Simulation summary

According to r2SCAN+rVV10 with HSE06 band edges, C2/m PaOBr3(001) on Pnma Nd2S3(101), fit 2 (remark: 4f levels left out) has a valence offset (film less substrate) of -1.80 eV and a conduction offset (film less substrate) of -0.428 eV.

At the r2SCAN+rVV10 with HSE06 band edges level, a rhombohedral InSe(0001)/cubic Mg2Sn(111) junction shows a valence offset (film less substrate) of -1.56 eV and a conduction offset (film less substrate) of -0.480 eV.

According to r2SCAN, Pd3Cu/ZrO2 (remark: a learned potential made the glass; this method failed a lab check: effective work function on HfO₂) has an effective work function of 4.81 eV.

At the r2SCAN+rVV10 level, triclinic Te3SeO8(001) with a fcc Cu(111) overlayer shows a shortest distance across of 2.20 Å and an interface dipole of 1.09 eV.